DFT results

With HSE06 + Boltzmann transport with a constant mean free path, we obtain for NbNiSi (space group Pnma) (r2SCAN structure, axes b < a < c) (remark: the same calculation in r2SCAN missed its lab check) an apparent carrier concentration from the magnitude of the mean Hall coefficient at 295 K of 2.98 ×10²² cm⁻³ and a μ_Hall/ℓ (T = 295 K, MFP ℓ in nm) of 1.10 cm² V⁻¹ s⁻¹.